DFT results

Calculations on the MoO$_{2}$Cl$_{2}$* + Al* → MoO$_{2}$Cl* + AlCl* step on the (111) surface of Mo with rev-vdW-DF2 (remark: this method puts whole depositions too far uphill) yield a reaction energy with each species adsorbed separately of -0.28 eV.
With optB88-vdW//rev-vdW-DF2, we obtain for the conversion of surface-bound Al(CH$_{3}$)$_{3}$ and RuOF$_{4}$ into surface-bound Al(CH$_{3}$)$_{3}$F and RuOF$_{3}$ on Ru(0001) (remark: this method puts whole depositions too far uphill; a bond is so stretched that an adsorbate may be little more than its pieces; a pose with a barely broken bond is lower) a reaction energy with each species adsorbed separately of -1.84 eV.
Calculations on the reaction Ge2H6 → Ge2H5* + H* (with the H going to the surface's O, opening one of the surface's Si-O bonds) on dried a-SiO$_{2}$ with strained, exposed Si sites and 1.4 free OH/nm² (1.45 nm² supercell) with ωB97M-V//r2SCAN+rVV10 (remark: not checked against measurements; one patch of a glass that a learned potential made; the slab has a lower form) yield a reaction energy to the adsorbed products, relative to the separated reactants of -1.28 eV.
Calculations on the reaction [I]* + Hf(NMe2)4 → NMe2* + [I]Hf(NMe2)3 (Hf(NMe2)4 = tetrakis(dimethylamido)hafnium) at a full inhibitor layer of iodoethane (bound by EtI → C2H4* + I* + ½ H2; 2.7 per nm²) on bare W(110) (1.48 nm² cell) with rev-vdW-DF2//r2SCAN+rVV10 (remark: not checked against measurements) yield a reaction energy to the adsorbed products, relative to the separated reactants of -0.04 eV.